Relaxed structures from a DFT study of an ordered alloy with Ir on 1 of 16 W sites in W (Im-3m); neutral W15Ir cell of symmetry Pm-3m, in tension along [100]

They can include metastable forms, forms that only their symmetry keeps from distorting, and reference structures, such as a clean host or a free molecule. Many lattices were held, and may come from another functional.

The crystal with its guest (W15Ir), relaxed in r2SCAN with the lattice free:
{"group": "Pm-3m", "cell": {"a": 6.322}, "sites": [["Ir", "1a", 0, 0, 0], ["W", "1b", 0.5, 0.5, 0.5], ["W", "3c", 0, 0.5, 0.5], ["W", "3d", 0, 0, 0.5], ["W", "8g", 0.2518, 0.2518, 0.2518]]}

The crystal with its guest (W15Ir), relaxed in r2SCAN with its tensile strain held at 1% and its other strains free:
{"group": "P4/mmm", "cell": {"a": 6.304, "c": 6.385}, "sites": [["Ir", "1a", 0, 0, 0], ["W", "1b", 0, 0, 0.5], ["W", "1c", 0.5, 0.5, 0], ["W", "1d", 0.5, 0.5, 0.5], ["W", "2e", 0, 0.5, 0.5], ["W", "2f", 0, 0.5, 0], ["W", "8r", 0.2517, 0.2517, 0.2519]]}

The crystal with its guest (W15Ir), relaxed in r2SCAN with its tensile strain held at 2.5% and its other strains free:
{"group": "P4/mmm", "cell": {"a": 6.276, "c": 6.48}, "sites": [["Ir", "1a", 0, 0, 0], ["W", "1b", 0, 0, 0.5], ["W", "1c", 0.5, 0.5, 0], ["W", "1d", 0.5, 0.5, 0.5], ["W", "2e", 0, 0.5, 0.5], ["W", "2f", 0, 0.5, 0], ["W", "8r", 0.2516, 0.2516, 0.2522]]}

The crystal with its guest (W15Ir), relaxed in r2SCAN with its tensile strain held at 5% and its other strains free:
{"group": "P4/mmm", "cell": {"a": 6.231, "c": 6.638}, "sites": [["Ir", "1a", 0, 0, 0], ["W", "1b", 0, 0, 0.5], ["W", "1c", 0.5, 0.5, 0], ["W", "1d", 0.5, 0.5, 0.5], ["W", "2e", 0, 0.5, 0.5], ["W", "2f", 0, 0.5, 0], ["W", "8r", 0.2513, 0.2513, 0.2526]]}

The crystal with its guest (W15Ir), relaxed in r2SCAN with its tensile strain held at 7.5% and its other strains free:
{"group": "P4/mmm", "cell": {"a": 6.182, "c": 6.796}, "sites": [["Ir", "1a", 0, 0, 0], ["W", "1b", 0, 0, 0.5], ["W", "1c", 0.5, 0.5, 0], ["W", "1d", 0.5, 0.5, 0.5], ["W", "2e", 0, 0.5, 0.5], ["W", "2f", 0, 0.5, 0], ["W", "8r", 0.2509, 0.2509, 0.2532]]}

The crystal with its guest (W15Ir), relaxed in r2SCAN with its tensile strain held at 10% and its other strains free:
{"group": "P4/mmm", "cell": {"a": 6.131, "c": 6.954}, "sites": [["Ir", "1a", 0, 0, 0], ["W", "1b", 0, 0, 0.5], ["W", "1c", 0.5, 0.5, 0], ["W", "1d", 0.5, 0.5, 0.5], ["W", "2e", 0, 0.5, 0.5], ["W", "2f", 0, 0.5, 0], ["W", "8r", 0.2505, 0.2505, 0.254]]}

The crystal with its guest (W15Ir), relaxed in r2SCAN with its tensile strain held at 15% and its other strains free:
{"group": "P4/mmm", "cell": {"a": 6.012, "c": 7.271}, "sites": [["Ir", "1a", 0, 0, 0], ["W", "1b", 0, 0, 0.5], ["W", "1c", 0.5, 0.5, 0], ["W", "1d", 0.5, 0.5, 0.5], ["W", "2e", 0, 0.5, 0.5], ["W", "2f", 0, 0.5, 0], ["W", "8r", 0.2494, 0.2494, 0.2533]]}

The crystal with its guest (W15Ir), relaxed in r2SCAN with its tensile strain held at 12.5% and its other strains free:
{"group": "P4/mmm", "cell": {"a": 6.074, "c": 7.113}, "sites": [["Ir", "1a", 0, 0, 0], ["W", "1b", 0, 0, 0.5], ["W", "1c", 0.5, 0.5, 0], ["W", "1d", 0.5, 0.5, 0.5], ["W", "2e", 0, 0.5, 0.5], ["W", "2f", 0, 0.5, 0], ["W", "8r", 0.2498, 0.2498, 0.2546]]}

The crystal with its guest (W15Ir), relaxed in PBEsol with the lattice free:
{"group": "Pm-3m", "cell": {"a": 6.297}, "sites": [["Ir", "1a", 0, 0, 0], ["W", "1b", 0.5, 0.5, 0.5], ["W", "3c", 0, 0.5, 0.5], ["W", "3d", 0, 0, 0.5], ["W", "8g", 0.252, 0.252, 0.252]]}

The crystal with its guest (W15Ir), relaxed in PBEsol with its tensile strain held at 1% and its other strains free:
{"group": "P4/mmm", "cell": {"a": 6.278, "c": 6.36}, "sites": [["Ir", "1a", 0, 0, 0], ["W", "1b", 0, 0, 0.5], ["W", "1c", 0.5, 0.5, 0], ["W", "1d", 0.5, 0.5, 0.5], ["W", "2e", 0, 0.5, 0.5], ["W", "2f", 0, 0.5, 0], ["W", "8r", 0.2519, 0.2519, 0.2522]]}

The crystal with its guest (W15Ir), relaxed in PBEsol with its tensile strain held at 2.5% and its other strains free:
{"group": "P4/mmm", "cell": {"a": 6.249, "c": 6.454}, "sites": [["Ir", "1a", 0, 0, 0], ["W", "1b", 0, 0, 0.5], ["W", "1c", 0.5, 0.5, 0], ["W", "1d", 0.5, 0.5, 0.5], ["W", "2e", 0, 0.5, 0.5], ["W", "2f", 0, 0.5, 0], ["W", "8r", 0.2518, 0.2518, 0.2524]]}

The crystal with its guest (W15Ir), relaxed in PBEsol with its tensile strain held at 5% and its other strains free:
{"group": "P4/mmm", "cell": {"a": 6.201, "c": 6.612}, "sites": [["Ir", "1a", 0, 0, 0], ["W", "1b", 0, 0, 0.5], ["W", "1c", 0.5, 0.5, 0], ["W", "1d", 0.5, 0.5, 0.5], ["W", "2e", 0, 0.5, 0.5], ["W", "2f", 0, 0.5, 0], ["W", "8r", 0.2515, 0.2515, 0.2528]]}

The crystal with its guest (W15Ir), relaxed in PBEsol with its tensile strain held at 7.5% and its other strains free:
{"group": "P4/mmm", "cell": {"a": 6.151, "c": 6.769}, "sites": [["Ir", "1a", 0, 0, 0], ["W", "1b", 0, 0, 0.5], ["W", "1c", 0.5, 0.5, 0], ["W", "1d", 0.5, 0.5, 0.5], ["W", "2e", 0, 0.5, 0.5], ["W", "2f", 0, 0.5, 0], ["W", "8r", 0.2511, 0.2511, 0.2534]]}

The crystal with its guest (W15Ir), relaxed in PBEsol with its tensile strain held at 10% and its other strains free:
{"group": "P4/mmm", "cell": {"a": 6.099, "c": 6.927}, "sites": [["Ir", "1a", 0, 0, 0], ["W", "1b", 0, 0, 0.5], ["W", "1c", 0.5, 0.5, 0], ["W", "1d", 0.5, 0.5, 0.5], ["W", "2e", 0, 0.5, 0.5], ["W", "2f", 0, 0.5, 0], ["W", "8r", 0.2504, 0.2504, 0.2541]]}

The crystal with its guest (W15Ir), relaxed in PBEsol with its tensile strain held at 12.5% and its other strains free:
{"group": "P4/mmm", "cell": {"a": 6.038, "c": 7.084}, "sites": [["Ir", "1a", 0, 0, 0], ["W", "1b", 0, 0, 0.5], ["W", "1c", 0.5, 0.5, 0], ["W", "1d", 0.5, 0.5, 0.5], ["W", "2e", 0, 0.5, 0.5], ["W", "2f", 0, 0.5, 0], ["W", "8r", 0.2498, 0.2498, 0.2541]]}

The crystal with its guest (W15Ir), relaxed in PBEsol with its tensile strain held at 15% and its other strains free:
{"group": "P4/mmm", "cell": {"a": 5.971, "c": 7.241}, "sites": [["Ir", "1a", 0, 0, 0], ["W", "1b", 0, 0, 0.5], ["W", "1c", 0.5, 0.5, 0], ["W", "1d", 0.5, 0.5, 0.5], ["W", "2e", 0, 0.5, 0.5], ["W", "2f", 0, 0.5, 0], ["W", "8r", 0.2495, 0.2495, 0.2516]]}

The crystal with its guest (W15Ir), relaxed in PBEsol with its tensile strain held at 13.75% and its other strains free:
{"group": "P4/mmm", "cell": {"a": 6.006, "c": 7.163}, "sites": [["Ir", "1a", 0, 0, 0], ["W", "1b", 0, 0, 0.5], ["W", "1c", 0.5, 0.5, 0], ["W", "1d", 0.5, 0.5, 0.5], ["W", "2e", 0, 0.5, 0.5], ["W", "2f", 0, 0.5, 0], ["W", "8r", 0.2496, 0.2496, 0.2533]]}

The crystal with its guest (W15Ir), relaxed in PBEsol with its tensile strain held at 11.35% and its other strains free:
{"group": "P4/mmm", "cell": {"a": 6.067, "c": 7.012}, "sites": [["Ir", "1a", 0, 0, 0], ["W", "1b", 0, 0, 0.5], ["W", "1c", 0.5, 0.5, 0], ["W", "1d", 0.5, 0.5, 0.5], ["W", "2e", 0, 0.5, 0.5], ["W", "2f", 0, 0.5, 0], ["W", "8r", 0.25, 0.25, 0.2542]]}

The crystal with its guest (W15Ir), relaxed in RPBE with the lattice free:
{"group": "Pm-3m", "cell": {"a": 6.381}, "sites": [["Ir", "1a", 0, 0, 0], ["W", "1b", 0.5, 0.5, 0.5], ["W", "3c", 0, 0.5, 0.5], ["W", "3d", 0, 0, 0.5], ["W", "8g", 0.252, 0.252, 0.252]]}

The crystal with its guest (W15Ir), relaxed in RPBE with its tensile strain held at 1% and its other strains free:
{"group": "P4/mmm", "cell": {"a": 6.362, "c": 6.445}, "sites": [["Ir", "1a", 0, 0, 0], ["W", "1b", 0, 0, 0.5], ["W", "1c", 0.5, 0.5, 0], ["W", "1d", 0.5, 0.5, 0.5], ["W", "2e", 0, 0.5, 0.5], ["W", "2f", 0, 0.5, 0], ["W", "8r", 0.2519, 0.2519, 0.2521]]}

The crystal with its guest (W15Ir), relaxed in RPBE with its tensile strain held at 2.5% and its other strains free:
{"group": "P4/mmm", "cell": {"a": 6.333, "c": 6.541}, "sites": [["Ir", "1a", 0, 0, 0], ["W", "1b", 0, 0, 0.5], ["W", "1c", 0.5, 0.5, 0], ["W", "1d", 0.5, 0.5, 0.5], ["W", "2e", 0, 0.5, 0.5], ["W", "2f", 0, 0.5, 0], ["W", "8r", 0.2518, 0.2518, 0.2524]]}

The crystal with its guest (W15Ir), relaxed in RPBE with its tensile strain held at 5% and its other strains free:
{"group": "P4/mmm", "cell": {"a": 6.285, "c": 6.701}, "sites": [["Ir", "1a", 0, 0, 0], ["W", "1b", 0, 0, 0.5], ["W", "1c", 0.5, 0.5, 0], ["W", "1d", 0.5, 0.5, 0.5], ["W", "2e", 0, 0.5, 0.5], ["W", "2f", 0, 0.5, 0], ["W", "8r", 0.2514, 0.2514, 0.2528]]}

The crystal with its guest (W15Ir), relaxed in RPBE with its tensile strain held at 7.5% and its other strains free:
{"group": "P4/mmm", "cell": {"a": 6.235, "c": 6.86}, "sites": [["Ir", "1a", 0, 0, 0], ["W", "1b", 0, 0, 0.5], ["W", "1c", 0.5, 0.5, 0], ["W", "1d", 0.5, 0.5, 0.5], ["W", "2e", 0, 0.5, 0.5], ["W", "2f", 0, 0.5, 0], ["W", "8r", 0.251, 0.251, 0.2535]]}

The crystal with its guest (W15Ir), relaxed in RPBE with its tensile strain held at 10% and its other strains free:
{"group": "P4/mmm", "cell": {"a": 6.183, "c": 7.02}, "sites": [["Ir", "1a", 0, 0, 0], ["W", "1b", 0, 0, 0.5], ["W", "1c", 0.5, 0.5, 0], ["W", "1d", 0.5, 0.5, 0.5], ["W", "2e", 0, 0.5, 0.5], ["W", "2f", 0, 0.5, 0], ["W", "8r", 0.2505, 0.2505, 0.2544]]}

The crystal with its guest (W15Ir), relaxed in RPBE with its tensile strain held at 15% and its other strains free:
{"group": "P4/mmm", "cell": {"a": 6.058, "c": 7.339}, "sites": [["Ir", "1a", 0, 0, 0], ["W", "1b", 0, 0, 0.5], ["W", "1c", 0.5, 0.5, 0], ["W", "1d", 0.5, 0.5, 0.5], ["W", "2e", 0, 0.5, 0.5], ["W", "2f", 0, 0.5, 0], ["W", "8r", 0.2495, 0.2495, 0.2527]]}

The crystal with its guest (W15Ir), relaxed in RPBE with its tensile strain held at 13.75% and its other strains free:
{"group": "P4/mmm", "cell": {"a": 6.092, "c": 7.259}, "sites": [["Ir", "1a", 0, 0, 0], ["W", "1b", 0, 0, 0.5], ["W", "1c", 0.5, 0.5, 0], ["W", "1d", 0.5, 0.5, 0.5], ["W", "2e", 0, 0.5, 0.5], ["W", "2f", 0, 0.5, 0], ["W", "8r", 0.2495, 0.2495, 0.2544]]}

The crystal with its guest (W15Ir), relaxed in RPBE with its tensile strain held at 12.5% and its other strains free:
{"group": "P4/mmm", "cell": {"a": 6.123, "c": 7.179}, "sites": [["Ir", "1a", 0, 0, 0], ["W", "1b", 0, 0, 0.5], ["W", "1c", 0.5, 0.5, 0], ["W", "1d", 0.5, 0.5, 0.5], ["W", "2e", 0, 0.5, 0.5], ["W", "2f", 0, 0.5, 0], ["W", "8r", 0.2498, 0.2498, 0.2546]]}
